Calculated properties

the gas-phase reaction GaMe3(py) → GaMe3 + pyridine (py: pyridine) was studied in a collision-limit estimate on ωB97M-V//PBE0-D3(BJ) (remark: not checked against measurements), where its log10 k∞ (s⁻¹), upper bound, 200 °C equals 9.8, its log10 k∞ (s⁻¹), upper bound, 300 °C equals 11.2 and its log10 k∞ (s⁻¹), upper bound, 400 °C equals 12.2. the gas-phase reaction AlMe(NH2)2 → AlMe(NH2) + NH2 was studied in a collision-limit estimate on ωB97M-V//PBE0-D3(BJ) (remark: not checked against measurements), where its log10 k∞ (s⁻¹), upper bound, 200 °C equals -32.2, its log10 k∞ (s⁻¹), upper bound, 300 °C equals -23.4 and its log10 k∞ (s⁻¹), upper bound, 400 °C equals -17.2. Within a collision-limit estimate on ωB97M-V//PBE0-D3(BJ), the gas-phase reaction TaF3(OH)2 → TaF3(OH) + OH (remark: not checked against measurements) is found to have a log10 k∞ (s⁻¹), upper bound, 200 °C of -34.0, a log10 k∞ (s⁻¹), upper bound, 300 °C of -24.9 and a log10 k∞ (s⁻¹), upper bound, 400 °C of -18.5. Within a collision-limit estimate on ωB97M(2)//PBE0-D3(BJ), the gas-phase reaction SiMe2 → SiMe + Me (remark: not checked against measurements) is found to have a log10 k∞ (s⁻¹), upper bound, 200 °C of -17.3, a log10 k∞ (s⁻¹), upper bound, 300 °C of -11.3 and a log10 k∞ (s⁻¹), upper bound, 400 °C of -7.0. Within a collision-limit estimate on ωB97M(2)//PBE0-D3(BJ), the gas-phase reaction AsH2(OtBu) → AsH2 + OtBu (remark: not checked against measurements) is found to have a log10 k∞ (s⁻¹), upper bound, 200 °C of -12.6, a log10 k∞ (s⁻¹), upper bound, 300 °C of -7.1 and a log10 k∞ (s⁻¹), upper bound, 400 °C of -3.3. Within a collision-limit estimate on ωB97M(2)//PBE0-D3(BJ), the gas-phase reaction MoCl4(NMe2) → MoCl3(NMe2) + Cl (remark: not checked against measurements) is found to have a log10 k∞ (s⁻¹), upper bound, 200 °C of -9.1, a log10 k∞ (s⁻¹), upper bound, 300 °C of -4.6 and a log10 k∞ (s⁻¹), upper bound, 400 °C of -1.5. the gas-phase reaction Mg(NH2)2 → Mg(NH2) + NH2 was studied in a collision-limit estimate on ωB97M(2)//PBE0-D3(BJ) (remark: not checked against measurements), where its log10 k∞ (s⁻¹), upper bound, 200 °C equals -20.3, its log10 k∞ (s⁻¹), upper bound, 300 °C equals -13.7 and its log10 k∞ (s⁻¹), upper bound, 400 °C equals -9.1. the gas-phase reaction PH2(OMe) → PH2 + OMe was studied in a collision-limit estimate on ωB97M-V//PBE0-D3(BJ) (remark: not checked against measurements), where its log10 k∞ (s⁻¹), upper bound, 200 °C equals -18.1, its log10 k∞ (s⁻¹), upper bound, 300 °C equals -11.7 and its log10 k∞ (s⁻¹), upper bound, 400 °C equals -7.2. the gas-phase reaction CoCp(CO)(CNMe) → CoCp(CNMe) + CO (CNMe: methyl isocyanide) was studied in a collision-limit estimate on ωB97M-V//PBE0-D3(BJ) (remark: not checked against measurements; unsure, as CCSD(T) disagrees), where its log10 k∞ (s⁻¹), upper bound, 200 °C equals 6.6, its log10 k∞ (s⁻¹), upper bound, 300 °C equals 8.7 and its log10 k∞ (s⁻¹), upper bound, 400 °C equals 10.1. Within a collision-limit estimate on ωB97M(2)//PBE0-D3(BJ), the gas-phase reaction InCl2(StBu) → InCl2 + StBu (remark: not checked against measurements) is found to have a log10 k∞ (s⁻¹), upper bound, 200 °C of -12.2, a log10 k∞ (s⁻¹), upper bound, 300 °C of -6.6 and a log10 k∞ (s⁻¹), upper bound, 400 °C of -2.7. Within a collision-limit estimate on CCSD(T)//PBE0-D3(BJ), the gas-phase reaction Ir(iPr-amd)(C2H4)2 → Ir(iPr-amd)(C2H4) + C2H4 (iPr-amd: N,N'-diisopropylacetamidinato) (remark: not checked against measurements) is found to have a log10 k∞ (s⁻¹), upper bound, 200 °C of -2.6, a log10 k∞ (s⁻¹), upper bound, 300 °C of 1.3 and a log10 k∞ (s⁻¹), upper bound, 400 °C of 3.9. the gas-phase reaction [Ca(OEt)2]2 → 2 Ca(OEt)2 was studied in a collision-limit estimate on PBE0-D3(BJ) (remark: not checked against measurements), where its log10 k∞ (s⁻¹), upper bound, 200 °C equals -5.5, its log10 k∞ (s⁻¹), upper bound, 300 °C equals -0.8 and its log10 k∞ (s⁻¹), upper bound, 400 °C equals 2.5. the gas-phase reaction MoI5 → MoI4 + I was studied in a collision-limit estimate on ωB97M-V//PBE0-D3(BJ) (remark: not checked against measurements; unsure, as CCSD(T) disagrees), where its log10 k∞ (s⁻¹), upper bound, 200 °C equals 12.9. the gas-phase reaction AlCl2(OtBu) → AlCl2 + OtBu was studied in a collision-limit estimate on PBE0-D3(BJ) (remark: not checked against measurements), where its log10 k∞ (s⁻¹), upper bound, 200 °C equals -30.4, its log10 k∞ (s⁻¹), upper bound, 300 °C equals -21.6 and its log10 k∞ (s⁻¹), upper bound, 400 °C equals -15.5. Within a collision-limit estimate on ωB97M-V//PBE0-D3(BJ), the gas-phase reaction CuBr → Cu + Br (remark: not checked against measurements) is found to have a log10 k∞ (s⁻¹), upper bound, 200 °C of -20.7, a log10 k∞ (s⁻¹), upper bound, 300 °C of -14.5 and a log10 k∞ (s⁻¹), upper bound, 400 °C of -10.2. the gas-phase reaction GeMe3(NSi2H6) → GeMe3 + NSi2H6 (NSi2H6: disilylamido) was studied in a collision-limit estimate on ωB97M-V//PBE0-D3(BJ) (remark: not checked against measurements), where its log10 k∞ (s⁻¹), upper bound, 200 °C equals -24.9, its log10 k∞ (s⁻¹), upper bound, 300 °C equals -17.2 and its log10 k∞ (s⁻¹), upper bound, 400 °C equals -11.7.